With r2SCAN, we obtain for the Ge–Zr exchange defect in Zr$_{5}$Ge$_{4}$ (space group #92) (charge: 0) a defect formation energy E$_{form}$ of a closely spaced antisite pair of 4.71 eV.
Calculations on the Al–Ca exchange defect in Ca$_{13}$Al$_{14}$ (space group #12) (charge: 0) with r2SCAN yield a defect formation energy E$_{form}$ of a closely spaced antisite pair of 1.43 eV.
With r2SCAN+rVV10, we obtain for the molybdenum–vanadium anti-site defect pair in V$_{2}$MoO$_{8}$ (space group #35) (charge: 0) (remark: Another defect let the crystal relax to a form that is 2 meV per atom lower, so the crystal is unstable at 0 K, and these numbers are for the undistorted form) a defect formation energy E$_{form}$ of a closely spaced antisite pair of -0.25 eV.
Calculations on the Se–Te exchange defect in TeSe$_{2}$ (space group #5) (charge: 0) with r2SCAN+rVV10 yield a defect formation energy E$_{form}$ of a closely spaced antisite pair of 0.06 eV.
Calculations on the Ni–Sb exchange defect in CeNi$_{2}$Sb$_{2}$ (space group #129) (charge: 0) with r2SCAN yield a defect formation energy E$_{form}$ of a closely spaced antisite pair of 2.94 eV.
With r2SCAN+rVV10, we obtain for the S–Se exchange defect in ordered WSe$_{0.5}$S$_{1.5}$ (space group #6) (charge: 0) a defect formation energy E$_{form}$ of a closely spaced antisite pair of -0.03 eV.
Calculations on the lithium–vanadium anti-site defect pair in LiVS$_{2}$ (space group #164) (charge: 0) with r2SCAN yield a defect formation energy E$_{form}$ of a closely spaced antisite pair of 1.06 eV.
With r2SCAN, we obtain for the B–Ga exchange defect in Ga$_{7}$BN$_{8}$ (space group #8) (charge: 0) a defect formation energy E$_{form}$ of a closely spaced antisite pair of -1.28 eV.